Calculated properties

BaAu (space group P6$_3$/mmc, no. 194) by hybrid DFT (HSE06) -> calculated energy gap 0.00 eV
ordered MgSe$_{0.8}$Te$_{0.2}$ (space group R3m, no. 160) by SevenNet-0 (machine-learned potential) -> V/N 28.3 Å³ per atom
LaBi$_2$O$_4$Br (space group P4/mmm, no. 123) by r2SCAN+D3(BJ)-ATM (remark: without LO-TO splitting) -> highest Γ-point phonon frequency 515 cm^-1
ordered TiSi$_{0.5}$Sn$_{0.5}$ (space group I$\bar{4}$m2, no. 119) by DFT (r2SCAN) -> (ρλ)_ab 13.96 10⁻¹⁶ Ω m², ρ$_{0λ}$ along c 11.12 10⁻¹⁶ Ω m²